Computed values

formula	space group	system	functional	remark	specific surface energy [J/m2]
ScIrCoGa	F$\bar{4}$3m	(110) surface, slab thickness = 8.6 Å	hybrid DFT (HSE06)	doubtful: it includes the strain energy of another functional's geometry	2.12
LaRu	P63/mmc	(11-20) surface, 9.7 Å film	HISS	doubtful: it includes the strain energy of another functional's geometry	1.17
MgPb$_{4}$Se$_{5}$	C2/m	(100) surface, slab thickness = 12.2 Å	hybrid DFT (HSE06)	-	0.32
Zr$_{3}$N	R$\bar{3}$c	(10$\bar{1}$0) surface, slab thickness = 8.1 Å	DFT (r2SCAN)	-	2.05
Lu$_{2}$ZrO$_{5}$	Cmcm	(001) surface, slab thickness = 10.7 Å	PET-OMat-S (machine-learned potential)	-	1.34
La$_{8}$Ag$_{2}$Al	C2/m	(010) surface, slab thickness = 7.7 Å	DFT (r2SCAN)	doubtful: the cells may differ in a second way, such as a distortion that only some of them made, so their differences needn't come from the stated change	0.84
Ti$_{4}$Pd	I4/mmm	(101) surface, slab thickness = 9.1 Å	PET-OMAD-S (machine-learned potential)	-	1.95
Mg$_{3}$Sc$_{4}$Al	P4/mmm	(110) surface, slab thickness = 4.9 Å	DFT (LDA)	doubtful: it includes the strain energy of another functional's geometry	1.30
AgInS2	Pmn21	(100) surface, 8.2 Å film	r2SCAN+D4	-	0.41
K$_{2}$MgH$_{3}$F	Immm	(100) surface, slab thickness = 9.9 Å	r2SCAN+D4	-	0.44
Be$_{2}$CdSe$_{3}$	Fdd2	(010) surface, slab thickness = 11.6 Å	DFT-PBEsol	-	0.42
ScZr$_{4}$N$_{4}$	I4/m	(001) surface, slab thickness = 6.8 Å	r2SCAN+SOC	doubtful: it includes the strain energy of another functional's geometry	1.53
MnFe$_{2}$Ga	Fm$\bar{3}$m	(110) surface, slab thickness = 7.9 Å	DFT-PBEsol	not the ground state	2.73
Rb$_{2}$NiSb$_{2}$	Cmcm	(100) surface, slab thickness = 14.7 Å	PBEsol+U	doubtful: it includes the strain energy of another functional's geometry	0.22
Hf4ZrCu	P4/mmm	(110) surface, 8.8 Å film	DFT (r2SCAN)	-	1.81
AgCdInSe$_{3}$	Cm	(010) surface, slab thickness = 8.5 Å	MACE-MPA-0+D3(BJ) (machine-learned potential)	-	0.43
W$_{3}$RuIr$_{2}$	P4/mmm	(101) surface, slab thickness = 10.7 Å	r2SCAN+SOC	-	3.38
La$_{8}$CuSn$_{2}$	P$\bar{1}$	(010) surface, slab thickness = 19.3 Å	DFT (r2SCAN)	-	0.91
Ti$_{5}$MnRh$_{4}$	P4/mmm	(101) surface, slab thickness = 5.8 Å	hybrid DFT (HSE06)	doubtful: it includes the strain energy of another functional's geometry	2.67
Ba$_{5}$Sr$_{4}$Mg	P4/mmm	(101) surface, slab thickness = 17.2 Å	SevenNet-l3i5 (machine-learned potential)	-	0.13
MoPt$_{2}$	Immm	(100) surface, slab thickness = 6.9 Å	DFT-PBEsol	-	2.86
ordered In$_{0.5}$Ga$_{0.5}$P$_{0.75}$As$_{0.25}$	P3m1	(11$\bar{2}$0) surface, slab thickness = 6.0 Å	DFT-PBEsol	-	0.62
CuGaOS	P2$_{1}$/c	(001) surface, slab thickness = 8.8 Å	PET-OMat-S (machine-learned potential)	-	0.57
CaRhZn	Pnma	(110) surface, slab thickness = 11.1 Å	hybrid DFT (HSE06)	doubtful: it includes the strain energy of another functional's geometry	1.14
Cu$_{2}$SnS$_{3}$ (dicopper tin trisulfide)	Cmc2$_{1}$	(110) surface, slab thickness = 11.4 Å	MS1	doubtful: it includes the strain energy of another functional's geometry	0.35
TaW	Fd$\bar{3}$m	(311) surface, slab thickness = 3.9 Å	r2SCAN+rVV10	-	3.73
hafnium lead carbide MAX phase	-	(11$\bar{2}$0) surface, slab thickness = 8.3 Å	MACE-MPA-0 (machine-learned potential)	-	1.75
PbTe (lead telluride)	P6$_{3}$/mmc	(11$\bar{2}$0) surface, slab thickness = 13.5 Å	DFT (r2SCAN)	-	0.30
CaCdPb	P-62m	(10-10) surface, 20.0 Å film	DFT (r2SCAN)	-	0.79
LaZrSbO$_{6}$	P312	(11$\bar{2}$0) surface, slab thickness = 5.4 Å	DFT (r2SCAN)	-	1.17
Hf$_{2}$CN	I4$_{1}$/amd	(001) surface, slab thickness = 9.1 Å	rev-vdW-DF2	doubtful: it includes the strain energy of another functional's geometry	1.97
BaPdO$_{3}$	C2/m	(010) surface, slab thickness = 11.3 Å	MACE-MPA-0+D3(BJ) (machine-learned potential)	-	0.93